Simulation summary

* a regular Hf atom (as a self-trapping site) near the interface of HfO2/SiO2 on Si(001) (model 2), 5.0 Å into the amorphous HfO2 from interface 2, the first interface of SiO2 with HfO2, at a site bonded to 6 O: r2SCAN meta-GGA (remark: one site in one model; shallow levels aren't counted) stable charge across the gap of Si 0.00 e